Within DFT (r2SCAN), a Zn atom (bonded to 4 O; 3.81 Å from the defect) at an O vacancy (charge 0; the missing O was bonded to 1 In, 1 Ga and 1 Zn; nearest metals In at 1.6 Å, Ga at 1.7 Å, Zn at 2.2 Å, Zn at 3.0 Å and Ga at 3.6 Å) in amorphous InGaZnO4 (remark: such values missed their lab check; a learned potential made the glass) is found to have a quadrupole coupling C_Q of ⁶⁷Zn of 19.3 MHz and a field-gradient asymmetry η of 0.75.